First-principles data

[DFT (PBEsol)] Co₂Pt₂Cu [No. 44], (010) surface plane, d_slab = 3.6 Å: work function Φ = 4.99 eV
[r2SCAN meta-GGA] La₃AlO [No. 63], (100) surface plane, d_slab = 3.8 Å: work function Φ = 2.26 eV
[r2SCAN meta-GGA] Sc₂NiIn [No. 123], (110) surface plane, d_slab = 4.5 Å: work function Φ = 3.57 eV
[r2SCAN meta-GGA] Zr₂Ge [No. 140], (101) surface plane, d_slab = 6.2 Å: work function Φ = 3.26 eV
[DFT (PBEsol)] Au₅Cu [No. 65], (100) surface plane, d_slab = 9.8 Å: work function Φ = 5.04 eV
[r2SCAN meta-GGA] TiNbMnRu [No. 216], (110) surface plane, d_slab = 6.5 Å (remark: doubtful): work function Φ = 4.48 eV
[optPBE-vdW] RhCu₅ [No. 123], (101) surface plane, d_slab = 10.0 Å: work function Φ = 4.79 eV
[HSE06 hybrid DFT] Fe₂Al [No. 164], (0001) surface plane, d_slab = 10.2 Å (remark: doubtful): work function Φ = 3.92 eV